{"compound": "RbCdF3", "space_group": "I4/mcm", "method": "r2SCAN+U, scaled to measurement", "Mn²⁺ emission energy (r2SCAN+U) [eV]": 2.17}
{"compound": "PbCdI4", "space_group": "Pnma", "system": "ion: Mn2+", "method": "r2SCAN+U, scaled to measurement", "Mn²⁺ emission energy (r2SCAN+U) [eV]": 2.09}